First-principles data

Task: estimate the PET-OMat-S (machine-learned potential) result for Mo<sub>6</sub>Ta<sub>2</sub>Ti (space group P-31m).
Answer: lowest zone-centre optic mode frequency (negative when imaginary) 109.5 cm^-1

Q: What does r2SCAN-L give for BaMn<sub>2</sub>Sn<sub>2</sub> (space group I4/mmm)?
A: The DOS within ~0.2 eV of E<sub>F</sub> is 0.308 states/eV per atom and the maximum spin magnetic moment on a single atom is 3.873 Bohr magnetons.

Q: What does B3LYP give for InN<sub>3</sub>Sc<sub>2</sub> (space group I4/mmm) (+2.25% biaxial strain parallel to (001))?
A: The calculated E<sub>g</sub> is 2.11 eV.

Q: What does MACE-MPA-0 (machine-learned potential) give for Bi<sub>2</sub>Sn<sub>2</sub>O<sub>7</sub> (bismuth pyrostannate) (space group C2/m) (P = 12 GPa) (remark: doubtful)?
A: The atomic volume is 12.6 Å3/atom.

Q: What does HSE06 give for WAs<sub>2</sub> (tungsten diarsenide) (space group C2/m) (-1.2% biaxial strain parallel to (010))?
A: The DOS within ~0.2 eV of E<sub>F</sub> is 0.226 states/eV per atom, the energy relative to the unstrained structure is 6.101 meV per atom and the mean in-plane stress σ<sub>∥</sub> (positive = tensile) is -4.851 GPa.

Q: What does SCAN give for CuW<sub>2</sub> (space group Fmmm)?
A: The DOS within ~0.2 eV of E<sub>F</sub> is 0.585 states/eV per atom and the average Fermi velocity is 5.733 10⁵ m/s.

Q: What does r2SCAN give for Al<sub>5</sub>N<sub>3</sub>P<sub>2</sub> (space group R-3m)?
A: The heat of formation is -0.67 eV/atom.

Task: estimate the PBEsol result for ordered Hf<sub>0.75</sub>Ti<sub>0.25</sub>O<sub>2</sub> (space group C2/m) (-0.8% biaxial strain parallel to (001)) (remark: without LO-TO splitting).
Answer: top zone-centre optical mode 797 cm^-1

Q: What does LDA give for Lu<sub>2</sub>Mn<sub>3</sub>NiSn<sub>4</sub> (space group C222) (in the unit cell of Lu<sub>2</sub>Mn<sub>3</sub>NiGe<sub>4</sub>)?
A: The magnetic moment is 0.44 μB per atom.

Task: estimate the DD-r2SCANH result for wurtzite ZnO (space group P63mc) (-2.25% biaxial strain in the (10-10) plane).
Answer: calculated E<sub>g</sub> 3.37 eV
In experiments on unstrained ZnO (P63mc), the band gap is 3.2 eV (300 K).

Task: estimate the HSE06 result for Bi<sub>3</sub>Br<sub>2</sub>ISr<sub>6</sub> (space group C2/m).
Answer: average nearest-neighbor distance around I (CN = 6) 3.566 Å and average nearest-neighbor distance around Br (CN = 6) 3.513 Å

Q: What does PET-OMAD-S (machine-learned potential) give for Al<sub>7</sub>AsInN<sub>5</sub>P<sub>2</sub> (space group Pm) (-2% uniaxial strain parallel to [010])?
A: The atomic volume is 14.2 Å3/atom.

Task: estimate the HSE06 result for Pb4ZnSe2Te3 (space group R3m) (on the lattice of Pb4CdSe2Te3).
Answer: calculated E<sub>g</sub> 1.04 eV

Q: What does r2SCAN give for GeO<sub>2</sub> (germanium oxide) (space group Ima2) (+1% uniaxial strain parallel to [100]) (remark: doubtful: two programs disagree under PBEsol)?
A: The a-axis lattice constant is 11.00 Å, the unit cell dimension b is 8.221 Å, the average nearest-neighbour interatomic distance is 1.737 Å, the min. Ge–1NN distance is 1.728 Å and the longest Ge bond length in the first coordination shell is 1.752 Å.

Task: estimate the HSE06+BSE result for BiF<sub>4</sub>Tl (space group R-3m).
Answer: index of refraction at 589 nm (excitons included) 2.084

Task: estimate the MACE-MPA-0 (machine-learned potential) result for CuAu-ordered CuInS2 (space group P-4m2).
Answer: lowest zone-centre optic mode frequency (negative when imaginary) 67.24 cm^-1

Q: What does r2SCAN+SOC give for Ca4PdPtAu2P4 (space group Imm2)?
A: The mixing enthalpy with respect to P-6m2 Ca<sub>2</sub>PdAuP<sub>2</sub> and P-6m2 Ca<sub>2</sub>PtAuP<sub>2</sub> is -1.675 meV per atom.

Q: What does RS-DDH give for ordered Ba<sub>0.5</sub>Sr<sub>0.25</sub>Ca<sub>0.25</sub>CO<sub>3</sub> (space group Pm)?
A: The calculated min. direct gap is 8.569 eV.

Task: estimate the PBEsol result for HfOSTi (space group P-3m1).
Answer: DOS within ~0.2 eV of E<sub>F</sub> 0.579 states/eV per atom, Hill-averaged shear modulus G<sub>H</sub> 80.89 GPa, Hill-averaged Young's modulus 211.2 GPa, elastic tensor component C<sub>11</sub> 263.6 GPa, elastic tensor component C<sub>12</sub> 128.5 GPa and elastic tensor component C<sub>13</sub> 140.7 GPa

Q: What does HSE06 give for Al<sub>2</sub>BGa<sub>2</sub>P<sub>5</sub> (space group R3m) (+0.5% biaxial strain parallel to (10-10))?
A: The calculated min. direct gap is 1.608 eV.

Q: What does MACE-MPA-0 (machine-learned potential) give for K2Sn2PSb (space group P3m1) (remark: without LO-TO splitting)?
A: The top zone-centre optical mode is 244 cm^-1.

Q: What does rev-vdW-DF2 give for InAl3AsBi3 (space group Amm2) (on the lattice of InAl3AsSb3)?
A: The lowest zone-centre optic mode frequency (negative when imaginary) is 25.57 cm^-1.

Q: What does r2SCAN give for AgAuBaGa<sub>2</sub> (space group Imm2)?
A: The ρ(300 K) is 30.8 μΩ·cm.

Task: estimate the r2SCAN result for NaP<sub>3</sub> (space group I4/mcm).
Answer: lowest zone-centre optic mode frequency (negative when imaginary) 31.50 cm^-1